Simulation summary

## NbMo (Pm-3m), (110) surface, 11.3 Å film
DFT-r2SCAN results
avg. NN distance rNN: 2.744 angstrom
geometric slab thickness excluding atomic radii: 8.996 angstrom
min. internuclear distance: 2.728 angstrom

## (100)-oriented AlAgZr surface (Cmcm, No. 63), 9.3 Å film
DFT-r2SCAN results
avg. NN distance rNN: 2.709 angstrom
geometric slab thickness excluding atomic radii: 8.178 angstrom
min. internuclear distance: 2.602 angstrom

## B19 WIr (Pmma), (110) surface, 5.9 Å film
DFT-r2SCAN results
avg. NN distance rNN: 2.558 angstrom
geometric slab thickness excluding atomic radii: 4.469 angstrom
min. internuclear distance: 2.497 angstrom

## (101)-oriented PuTe2 surface (P4/nmm, No. 129), 7.8 Å film
DFT-PBEsol results
avg. NN distance rNN: 3.104 angstrom
geometric slab thickness excluding atomic radii: 6.716 angstrom
min. internuclear distance: 3.075 angstrom